Within RPBE//rev-vdW-DF2, *CF$_2$O → *CFO + *F over Ir(111) (remark: the reactant is unbound in this method, so this means little) is found to have a forward activation barrier from the adsorbed reactant of 0.04 eV.

the NO adsorbate layer on the Si termination of TiSi(210) (axis convention b < c < a) (simulation cell of 0.97 nm² in the surface plane) was studied in RPBE//rev-vdW-DF2 (remark: not checked against measurements; at best metastable in rev-vdW-DF2), where its average adsorption energy per adsorbate at a coverage of 5.1 nm⁻² (negative if bound) equals -2.09 eV and its average adsorption energy per adsorbate at a coverage of 6.2 nm⁻² (negative if bound) equals -1.91 eV.

tetragonal (P42/nmc) Hf0.5Zr0.5O2 with Ge on 3.12% of the cation sites and uncompensated vacancies on 1.56% of the O sites (stress-free, one quasi-random Zr16Hf15GeO63 cell) was studied in r²SCAN+rVV10 (remark: the tetragonal cell is distorted, and is tetragonal only on average), where its CN_eff(O) equals 3.3 and its d$_{mean}$(O), bond length equals 2.135 Å.

$\mathrm{Si_{Hf}}$ in monoclinic HfO$_2$ (total magnetization (μB): 0 for q = 0, 1 for q = -1, metastable minimum for q = 0) was studied in HISS (remark: such values missed their lab check), where its vertical defect-to-conduction-band transition energy, initial charge -1 equals 3.57 eV.

an isolated H⁰–I⁰ atom pair (unrestricted formalism, lowest electronic state obtained) was studied in scalar-relativistic r²SCAN, where its net number of unpaired electrons at 0.6 Å equals 0.00, its net number of unpaired electrons at 0.7 Å equals 0.00, its net number of unpaired electrons at 0.8 Å equals 0.00, its net number of unpaired electrons at 0.9 Å equals 0.00, its net number of unpaired electrons at 1 Å equals 0.00 and its net number of unpaired electrons at 1.1 Å equals 0.00.

Within ωB97M-V//PBE0-D3(BJ), the gas-phase reaction SiI4 + H2O → SiI3(OH) + HI (remark: not checked against measurements; the barrier from the reactants' complex may be much higher) is found to have a one-step enthalpic barrier at 298 K, measured from the isolated reactants of 73.8 kJ/mol, an activation Gibbs energy ΔG‡ at 298 K and 1 bar for a single step, with separated reactants as the zero of energy of 115 kJ/mol, an activation Gibbs energy ΔG‡ at 500 K and 1 bar for a single step, with separated reactants as the zero of energy of 143 kJ/mol and an activation Gibbs energy ΔG‡ at 700 K and 1 bar for a single step, with separated reactants as the zero of energy of 171 kJ/mol.

Within RPBE//r²SCAN+rVV10, the removal of one surface atom as Al(g) on bare Al(110) following oxygen adsorption, 13.3 × 10¹⁴ cm⁻² O added (lateral cell area of 0.90 nm²) (remark: not checked against measurements; a rebuilt layer, which a real surface needn't reach; an upper bound) is found to have a lowest removal energy found among the sites, with any ligands supplied by the surface of 3.94 eV.

An O atom (of a hydroxyl; neighbours Zn at 1.99 Å (which has 4 O), In at 2.16 Å (6 O), In at 2.51 Å (6 O); H at 0.971 Å; 0.97 Å from the defect) at interstitial H (charge +1; as a hydroxyl; nearest metals Zn at 2.3 Å, In at 2.5 Å, Zn at 2.6 Å, In at 2.6 Å and In at 2.8 Å) in amorphous In-Ga-Zn oxide (In:Ga:Zn = 2:2:1) (1 eV broadening, energy scale calibrated to ZnO's measured peak) was studied in r²SCAN with half a core hole (remark: such values missed their lab check; a learned potential made the glass), where its E$_{onset}$ (O K-edge, σ = 0.25 Mb) equals 533.88 eV, its spectral centroid E$_c$ of the oxygen K-edge absorption in the range 528 to 548 eV equals 539.84 eV, its location of the 1st of 2 maxima in the O K-edge absorption cross-section equals 536.9 eV and its photon energy of O K-edge absorption peak 2 of 2 equals 540.4 eV.

A Zn atom (bonded to 4 O at 1.87 to 2.14 Å) in a-InGaZnO$_4$ (low density, 5.53 g/cc) (undefected host, quenched structure no. 6) was studied in HSE06 on r²SCAN geometries (remark: such values missed their lab check; a learned potential made the glass), where its zinc-67 quadrupolar coupling C_Q equals 45.4 MHz.

Within RPBE//rev-vdW-DF2, CH2NH2 adsorbed on Si-terminated ZrSi2(021) (axes c < a < b) (remark: the same calculation in rev-vdW-DF2 missed its lab check) is found to have an energy of formation from CH$_4$(g), NH$_3$(g) and H$_2$(g) of 0.68 eV.

SiCl$_3$I on the Si-terminated (021) facet of TiSi$_2$ in the C49 structure (axis convention a < c < b) was studied in rev-vdW-DF2, where its ΔE$_{ZPE}$ upon adsorption equals 0.02 eV, its net Bader charge of the adsorbate equals -0.04 e, its Δφ on adsorption at 1.36 nm² per adsorbate equals -0.03 eV and its highest adsorbate normal-mode frequency (harmonic approximation) equals 576 1/cm.

a C dangling-bond center (C occupying an outermost-layer Si site, three back bonds to C) near the interface in model 4 of SiO$_2$ on the (0001) and (000-1) faces of 4H-SiC (0.9 Å into the 4H-SiC from interface 1, the Si face, (0001), of 4H-SiC against SiO2, total charge 0, reaction: C• + HF → C-F + H) was studied in HSE (remark: one path at one site in one model; not checked against measurements), where its initial-state energy on the reaction path, measured from the bare neutral dangling bond and isolated HF equals -0.03 eV, its energy at the top of the minimum-energy path relative to the unreacted neutral dangling bond and isolated HF equals 2.66 eV, its energy of the final state with respect to the neutral dangling bond plus free HF equals 1.69 eV and its reaction energy ΔE$_r$ with non-interacting reactants and non-interacting products equals 1.54 eV.

Within GGA-PBEsol, AgPd$_5$P (P4/mmm) (remark: not checked against measurements) is found to have a square of the intraband plasma energy along the a axis of 27.0 eV² and a cc component of the squared intraband plasma frequency, (ħω_p,cc)² of 21.7 eV².

Within HSE, an O vacancy (charge +1; the missing O was bonded to 2 Ga and 1 Zn; nearest metals Ga at 1.6 Å, Zn at 2.6 Å, Ga at 2.7 Å, Ga at 2.9 Å and Ga at 3.1 Å) in non-crystalline In–Ga–Zn oxide with [In]:[Ga]:[Zn] = 1:2:1 (remark: not checked against measurements; a learned potential made the glass) is found to have a relative energy E$_{rel}$ (zero at the mean of the two neighboring charge states, positive for a never-stable form) of 0.47 eV.

the gas-phase dissociative electron attachment e⁻ + Si(O)HMe → SiHMe⁻ + O was studied in PBE0-D3(BJ)//ωB97X-D3(BJ) (remark: not checked against measurements), where its thermodynamic threshold (T = 0 K) equals 5.51 eV.

Within HSE, a Si dangling bond with two Ge back bonds and one O back bond near the interface between a HfO$_2$/SiO$_2$ stack and Si$_{0.75}$Ge$_{0.25}$(001) strained to the Si lattice constant (d = 0.4 Å from interface 4 into Si$_{0.75}$Ge$_{0.25}$, lower Si$_{0.75}$Ge$_{0.25}$(001)/SiO$_2$ interface) (remark: one site in one model) is found to have a total spin magnetic moment (q = -1) of 0.00 Bohr magnetons, a closest-neighbor bond length of the Si atom, to O, charge state -1 of 1.689 Å and an intrinsic atomic orbital charge, Si atom, q = -1 of 0.27 e.

the splitting of the silicon model compound SiH$_2$(OH)-Si(OH)$_3$ at the Si-Si bond by the HF$_2$⁻ anion in water (with 3 extra explicit water molecules and 1 M etchant, via an associative route) was studied in ωB97M-V/C-PCM//B3LYP-D4 (remark: this method missed its lab check; B3LYP-D4 and ωB97M-V disagree, so the saddle may be misplaced), where its Gibbs energy of activation at 25 °C taken as the largest increase from the reactants or any preceding minimum equals 73.3 kJ/mol and its common logarithm of the transition-state theory (TST) rate per bond per second in 1 molar etchant at 25 °C equals -0.1.

Within RPBE//rev-vdW-DF2, the elementary step CH$_2$CC* + O* → CHCC* + OH* on Mo(321) is found to have a ΔE‡ from the separately adsorbed reactants of 1.51 eV.

the reaction RhCl3* → RhCl2* + Cl* on Rh(211) was studied in rev-vdW-DF2 (remark: this method puts whole depositions too far uphill), where its reaction energy with each species adsorbed separately equals -0.46 eV.

H-atom loss on electron ionization of gaseous SiH$_3$F (products: SiH$_2$F⁺ + H + 2 e⁻) was studied in PBE0-D3(BJ)//ωB97X-D3(BJ) (remark: not checked against measurements), where its thermodynamic threshold (T = 0 K) equals 11.98 eV.

the post-reaction complex in the gas-phase reaction of WCl$_5$ with SiH(NH$_2$)$_3$ to give WHCl$_4$ and SiCl(NH$_2$)$_3$ (doublet; second reactant: a molecular model of a hydride on nitride; surface modeled: silicon nitride) was studied in ωB97M-V//ωB97X-D3(BJ) (remark: not checked against measurements; strong spin-orbit coupling is left out), where its enthalpy at 298 K with respect to the infinitely separated reactants equals -136.0 kJ/mol.

$\mathrm{Re_{Al}}$ in wurtzite AlN (P6$_3$mc) (atoms exchanged with reservoirs of the pure elements) was studied in HSE (remark: a hybrid suits this metal reservoir poorly; not checked against measurements), where its energy of formation for net charge 0 with the electron chemical potential at the VBM equals 6.96 eV, its energy of formation for net charge -1 with the electron chemical potential at the VBM equals 11.30 eV and its energy of formation for net charge -2 with the electron chemical potential at the VBM equals 16.30 eV.

Within HSE06 ΔSCF, an O atom (bonded to 2 Si at 1.61 to 1.67 Å with an angle of 122°; 1.9 Å into the amorphous SiO2 from the interface) in a stack of amorphous SiO2 on rutile SnO2(101) (remark: atoms' shifts narrowly missed their lab check; one small model of the interface; includes this model's interface dipole) is found to have a core-level O 1s binding-energy shift (relative to the mean line inside the rutile SnO2) of 0.22 eV.

An H atom (neighbours Zn at 1.73 Å (which has 4 O); nearest O at 2.24 and 2.44 Å) with the most spin in its sphere at interstitial H (charge 0; as H on metal; nearest metals Zn at 1.7 Å, In at 2.6 Å, In at 2.7 Å, Zn at 3.0 Å and Ga at 3.0 Å) in amorphous In-Ga-Zn oxide (In:Ga:Zn = 3:1:2) was studied in r²SCAN (remark: a learned potential made the glass; the structure isn't a minimum in HSE06; this form is never the stable one in HSE06), where its ¹H a$_{iso}$ equals 1004 MHz, its principal hyperfine parameter A$_{ii}$ of ¹H (smallest in magnitude) equals 1001 MHz, its ¹H hyperfine coupling tensor principal component (intermediate in magnitude) equals 1005 MHz and its A$_{max}$(¹H) (hyperfine principal value of largest magnitude) equals 1006 MHz.